gas-phase dissociative ionization e⁻ + Si(OH)(OMe)3 → Si(OH)(OMe)2⁺ + OCH3 + 2 e⁻ | ωB97M-V//ωB97X-D3(BJ) (remark: not checked against measurements) | reaction threshold energy from thermochemistry at 0 K 11.49 eV
gallium zinc oxide (amorphous, 1 Ga per 1 Zn), O atom (bonded to 1 Ga and 3 Zn; 3.01 Å from the defect) at interstitial H (charge -1; as H on metal; nearest metals Ga at 1.6 Å, Zn at 2.4 Å, Ga at 3.0 Å, Ga at 3.2 Å and Zn at 3.3 Å) | LAK on r²SCAN geometries (remark: such values missed their lab check; a learned potential made the glass; usually not the lowest form at this charge) | ¹⁷O C_Q 3.04 MHz